First-principles data

According to DFT-r2SCAN, MgZnSi2P3N (space group P1) (remark: doubtful: it includes the strain energy of another functional's geometry) has an energy of mixing from MgZnSi2N4 and MgZnSi2P4 in the P21 structure of 82.59 meV/atom.